DFT results

Calculations on Ca$_2$RhAu$_3$Ga$_4$ (P$\bar{4}$m2) with r2SCAN yield a Rh 4d PDOS per atom integrated over occupied states of 8.5, a normalized first moment of the occupied Rh 4d projected density of states about E$_F$ of -2.43 eV, an Au 5d PDOS per atom integrated over occupied states of 9.6, a normalized first moment of the occupied Au 5d projected density of states about E$_F$ of -5.40 eV, a Ga 4s PDOS per atom integrated over occupied states of 1.3 and a normalized first moment of the occupied Ga 4s projected density of states about E$_F$ of -6.63 eV.